DFT results

Within r²SCAN+U, CoRuF6 (R-3) is found to have an E_f of -2.1 eV atom⁻¹.
Fr2AgAs (Cmcm) was studied in r²SCAN+rVV10, where its E_f equals -0.4 eV atom⁻¹.
V2CoPd6 (Fmmm) was studied in r2SCAN, where its E_f equals -0.2 eV atom⁻¹.
RbFe2SnBr8 (P1) was studied in r²SCAN+U+rVV10, where its E_f equals -0.9 eV atom⁻¹.
FeCo4Zn2 (Cmmm) was studied in r2SCAN, where its E_f equals 0.0 eV atom⁻¹.
As measured, BaSeO3 (P21/m) has a formation enthalpy of -1040.6 kJ/mol (single crystal, 298 K). Within r2SCAN, barium selenite (P21/c) is found to have an E_f of -2.0 eV atom⁻¹.
Within r²SCAN+rVV10, Tl2GeBr4 (C2/m) is found to have an E_f of -0.8 eV atom⁻¹.
Rh2Sn3S3 (R-3) was studied in r2SCAN, where its E_f equals -0.6 eV atom⁻¹.
Cs2KAgF6 (Fm-3m) was studied in r2SCAN, where its E_f equals -2.4 eV atom⁻¹.
Within r²SCAN+rVV10, In3SnI5 (P21/c) is found to have an E_f of -0.5 eV atom⁻¹.
Within r2SCAN, La5Ag2Al (I4/mcm) is found to have an E_f of -0.2 eV atom⁻¹.
Ti6Nb2Bi (P21/m) was studied in r2SCAN, where its E_f equals 0.0 eV atom⁻¹.
Within r²SCAN+U, PbMgCo2F8 (P2/m) is found to have an E_f of -2.7 eV atom⁻¹.
Within r2SCAN, MnFe4Ir15 (P4/mmm) is found to have an E_f of -0.1 eV atom⁻¹.
PdPtZn (I4mm) was studied in r2SCAN, where its E_f equals -0.5 eV atom⁻¹.
Cr2Ni9Cu (P4/mmm) was studied in r2SCAN, where its E_f equals 0.0 eV atom⁻¹.
Within r2SCAN, Zr3Cu3Al2 (P-62m) is found to have an E_f of -0.3 eV atom⁻¹.
Within r2SCAN, Ta5VRu6 (Immm) is found to have an E_f of -0.4 eV atom⁻¹.
Within r2SCAN, CoZn6 (Fm-3m) is found to have an E_f of 0.0 eV atom⁻¹.
FrTiPo2 (C2/c) was studied in r²SCAN+rVV10, where its E_f equals -0.8 eV atom⁻¹.
AmOBr3 (C2/m) was studied in r²SCAN+rVV10, where its E_f equals -1.5 eV atom⁻¹.
Within r2SCAN, Gd2UO6 (Immm) is found to have an E_f of -3.7 eV atom⁻¹.
NaLi2BeF6 (C2/c) was studied in r2SCAN, where its E_f equals -2.9 eV atom⁻¹.
Within r2SCAN, NaCa3IrO6 (R-3c) is found to have an E_f of -2.3 eV atom⁻¹.
Sr2LaNp3N8 (Cm) was studied in r2SCAN, where its E_f equals -1.3 eV atom⁻¹.
Cu3ReBr2F6 (C2/m) was studied in r2SCAN, where its E_f equals -1.5 eV atom⁻¹.
Within r2SCAN, La2Pd4CuGe3 (P-4m2) is found to have an E_f of -0.8 eV atom⁻¹.
Within r2SCAN, Pd4Pt3Zn (C2/m) is found to have an E_f of -0.2 eV atom⁻¹.
La2TiZnAs2O2 (P-4m2) was studied in r2SCAN, where its E_f equals -2.1 eV atom⁻¹.
Within r²SCAN+rVV10, Sr6SbS4 (Cmcm) is found to have an E_f of -2.1 eV atom⁻¹.
Within r2SCAN, YMg4Co (Pmma) is found to have an E_f of 0.0 eV atom⁻¹.
LaMgIr2Ga2 (P-3m1) was studied in r2SCAN, where its E_f equals -0.7 eV atom⁻¹.